Computed values

LDA gives Si3C2Ge in I-4m2 (-1.5% biaxial strain in the (001) plane) a volume of 13 Å^3/atom.
GGA-PBE gives orthorhombic ScOH in Fddd a volume of 11 Å^3/atom.